{"formula": "MoN2Zn", "sg": "No. 156", "xc": "LAK", "remark": "doubtful: it includes the strain energy of another functional's geometry", "energy relative to the P63/mmc ordering [meV/atom]": 469.0}
{"formula": "ordered Hf0.5Zr0.5C", "sg": "No. 187", "xc": "WC", "remark": "doubtful: it includes the strain energy of another functional's geometry", "energy relative to the P63/mmc ordering [meV/atom]": 5.548}